Simulation summary

According to PBEsol, TiAl (I4$_{1}$/amd, No. 141) has a N(E) within ~0.4 eV of E$_{F}$ of 0.724 states/eV per atom. At the r2SCAN level, a zinc dopant on a palladium site (4-fold site) in La$_{2}$FePd$_{3}$As$_{4}$ (C222, No. 21) (sublattice concentration 1/9) (remark: not the ground state) shows a N(E) within ~0.4 eV of E$_{F}$ of 0.491 states/eV per atom, a spin polarization around the Fermi energy of -32.34 % and a largest on-site spin moment of 2.765 μB. According to r2SCAN, the neutral molybdenum vacancy (site 2 of 4) in Mo$_{15}$Co (Pm$\bar{3}$m, No. 221) (supercell of 32 atoms) has a N(E) within ~0.4 eV of E$_{F}$ of 0.739 states/eV per atom, a spin polarization around the Fermi energy of 6.35 % and a largest on-site spin moment of 1.834 μB. According to HISS, an arsenic dopant on a sulfur site (next to 1 Hf and 2 Sn) in Hf$_{2}$NbSnS$_{8}$ (P2/m, No. 10) (sublattice concentration 1/16) has a N(E) within ~0.4 eV of E$_{F}$ of 0.108 states/eV per atom. At the SG4 level, WAl$_{5}$ (C2/c, No. 15) shows a N(E) within ~0.4 eV of E$_{F}$ of 0.266 states/eV per atom. At the HSE06 level, neutral antisite gallium on the iridium sublattice in La$_{2}$Ir$_{3}$Ga (R$\bar{3}$m, No. 166) (supercell of 24 atoms) shows a N(E) within ~0.4 eV of E$_{F}$ of 0.416 states/eV per atom. According to HSE06, a hafnium dopant on a scandium site (8-fold site) in Sc$_{4}$Pt$_{2}$PdAg (R$\bar{3}$m, No. 166) (sublattice concentration 1/16) has a N(E) within ~0.4 eV of E$_{F}$ of 0.507 states/eV per atom. According to LDA, a chromium dopant on a nickel site in NiSi$_{2}$ (Fm$\bar{3}$m, No. 225) (sublattice concentration 1/16) (remark: doubtful) has a N(E) within ~0.4 eV of E$_{F}$ of 0.318 states/eV per atom. At the r2SCAN level, Si$_{8}$GeCSn$_{6}$ (Cm, No. 8) shows a N(E) within ~0.4 eV of E$_{F}$ of 0.087 states/eV per atom and an alloy formation enthalpy from the P3m1 parent compounds Si$_{4}$GeSn$_{3}$ and Si$_{4}$CSn$_{3}$ of -3.831 meV/atom. According to r2SCAN, a neutral Se vacancy (next to 3 Sc) in ScGeSbSe4 (R3m) (28-atom cell) has a N(E) within ~0.4 eV of E$_{F}$ of 0.267 states/eV per atom. According to r2SCAN, a niobium dopant on a platinum site (site 1 of 2) in SnPt$_{3}$Se$_{8}$ (P$\bar{3}$m1, No. 164) (sublattice concentration 1/9) has a N(E) within ~0.4 eV of E$_{F}$ of 0.173 states/eV per atom. According to AM05, neutral antisite molybdenum on the silver sublattice in Mo$_{5}$Ag$_{2}$ (I4/mmm, No. 139) (supercell of 35 atoms) has a N(E) within ~0.4 eV of E$_{F}$ of 0.762 states/eV per atom.